Task: estimate the GGA-PBEsol result for tetragonal antiperovskite Cr₃NAs (remark: doubtful).
Answer: elastic constant C13 102.4 GPa, elastic constant C33 425.0 GPa, elastic constant C44 103.1 GPa, max. atomic spin moment m_s 1.321 μ_B, ν_H 0.258 and longitudinal acoustic velocity (polycrystalline average) 7.132 km/s

Q: What does r²SCAN give for the (110) face of W₅Mo₃ (P4/mmm) (11.1 Å film) (remark: doubtful)?
A: The density of states within about 0.2 eV of the Fermi energy is 0.714 states/eV per atom.

Q: What does HSE give for the (100) surface of Bi2O2S (Pnnm) (5.7 Å film)?
A: The calculated electronic band gap is 2.03 eV.

Q: What does GGA-PBEsol give for CaRuIrSi2 (I-4m2)?
A: The density of states within about 0.4 eV of the Fermi energy is 0.426 states/eV per atom.

Task: estimate the GGA-PBEsol result for the (101̄0) face of Zr₆RuIn (R3̄) (9.3 Å film).
Answer: density of states within about 0.2 eV of the Fermi energy 1.248 states/eV per atom

Q: What does r²SCAN give for orthorhombic Cr₂B?
A: The density of states within about 0.4 eV of the Fermi energy is 0.753 states/eV per atom.

Task: estimate the r²SCAN+D3(BJ) result for P incorporated on the S sublattice (site 1 of 3) in MoReS₃Te (Pm) (8.33% P).
Answer: lattice parameter along the a axis 5.548 Å, cell length b 3.305 Å, c-axis length 6.705 Å, average of the 3 shortest interatomic distances from the doping site 2.418 Å and change in cell volume per atom 0.762 %

Q: What does r²SCAN give for the (110) face of NbRu₂Fe (P4/mmm) (6.6 Å film) (remark: doubtful)?
A: The surface energy σ is 2.51 J m-2.

Q: What does r²SCAN give for Si incorporated on the B sublattice (next to 3 As and 1 P) in In₃B₃P₅As (P3m1) (1 in 9)?
A: The density of states within about 0.4 eV of the Fermi energy is 0.093 states/eV per atom.

Task: estimate the r²SCAN+SOC result for a neutral Zr interstitial in Pt3ZrTeSe7 (P3m1) (36-atom cell, from the pure elements) (remark: doubtful: it includes the strain energy of another functional's geometry).
Answer: E_form -1.34 eV

Experimentally, ZrO2 (phase not stated) has an electron affinity of 2.5 eV.
Task: estimate the r²SCAN result for the (110) face of anatase-type ZrO₂ (5.7 Å film).
Answer: electron affinity 2.53 eV

Task: estimate the GGA-PBEsol result for Zr incorporated on the Nb sublattice (site 1 of 2) in Nb₄ZnAlC₂ (P6̄m2) (1 in 16).
Answer: energy of substitution -0.35 eV

Q: What does HISS give for the (110) face of Ca₃RhSn₃ (C2/m) (8.4 Å film)?
A: The density of states within about 0.2 eV of the Fermi energy is 0.307 states/eV per atom.

Q: What does HISS give for the (001) face of Zr₅Te₄ (I4/m) (7.6 Å film) (remark: doubtful: it includes the strain energy of another functional's geometry)?
A: The surface energy σ is 1.25 J m-2.

Q: What does r²SCAN give for Li incorporated on the Ga sublattice in FeCo₅Ga₂ (I4/mmm) (1 in 8)?
A: The lattice parameter along the a axis is 4.029 Å, the c-axis length is 11.34 Å, the average of the 8 shortest interatomic distances from the doping site is 2.517 Å and the change in cell volume per atom is -0.652 %.

Q: What does PET-OMat-S (machine-learned potential) give for Zn incorporated on the Si sublattice in YCuSi (P6₃/mmc) (1 in 8)?
A: The energy of substitution is 1.29 eV.

Q: What does HSE give for B incorporated on the N sublattice (next to 6 Nb) in Nb₃MoN₄ (P6̄m2) (1 in 16)?
A: The energy of substitution is 1.60 eV.

Q: What does GGA-PBEsol give for CuTe₂Se₂ (C2/c)?
A: The min. optical phonon freq. at Γ (imag. as negative) is 19.08 cm^-1.

Q: What does r²SCAN give for a neutral vacancy on the Ga sublattice in Sc₂AgGa₂ (P4/mbm) (30-atom cell, from the pure elements)?
A: The E_form is 1.88 eV.

Task: estimate the HSE result for Sc₅Pt₄Sn (P4/mmm).
Answer: density of states within about 0.2 eV of the Fermi energy 0.409 states/eV per atom

Task: estimate the r²SCAN result for Ga₂BiSb (P4̄m2).
Answer: volume 30.4 Å3/atom

Task: estimate the HSE result for the (110) face of CoPt₄Ni (P4/mmm) (3.8 Å film).
Answer: density of states within about 0.2 eV of the Fermi energy 0.446 states/eV per atom, DOS spin polarization near E_F -30.96 % and max. atomic spin moment m_s 2.547 μ_B

Task: estimate the BEEF-vdW result for Au₄In₃SnSb₄ (Cm).
Answer: density of states within about 0.4 eV of the Fermi energy 0.402 states/eV per atom

Task: estimate the SevenNet-0 (machine-learned potential) result for a neutral Fe-on-Pt antisite (site 3 of 5) in TaFePt₁₄ (P4/mmm) (32-atom cell, from the pure elements).
Answer: E_form -0.08 eV

Task: estimate the HSE result for Y₂PtAg (P4/mmm) (remark: doubtful: it includes the strain energy of another functional's geometry).
Answer: formation enthalpy -0.86 eV/atom

Q: What does r²SCAN give for a neutral Ga-on-Ru antisite in Sr2RuGa (R3m) (28-atom cell)?
A: The density of states within about 0.4 eV of the Fermi energy is 0.668 states/eV per atom.

Task: estimate the PET-MAD-S 1.6 (machine-learned potential) result for Mg₄Ag₄Zn₇Ga (C2/m) (close pair).
Answer: pair binding energy (negative = bound) -0.025 eV

Q: What does GGA-PBEsol give for Rh₈Ni₆SnGe (Cmmm)?
A: The formation enthalpy is -0.08 eV/atom.

Q: What does r²SCAN give for the (110) face of CsCl-type NpAs (Pm3̄m) (9.7 Å film)?
A: The magnetization M is 1.99 Bohr magnetons per atom.

Q: What does MS-PBEl give for MgHfSn₂ (R3̄m)?
A: The density of states within about 0.2 eV of the Fermi energy is 0.386 states/eV per atom and the mean carrier speed at the Fermi energy is 7.886 10⁵ m/s.

Q: What does GGA-PBEsol give for the (101̄0) face of Cs₂ScCoBr₆ (P3̄m1) (19.7 Å film)?
A: The calculated electronic band gap is 0.87 eV.

Task: estimate the r²SCAN+SOC result for the (110) face of Au₅Ga₂Ge₂ (C2/m) (10.5 Å film).
Answer: E_vac − E_F 4.59 eV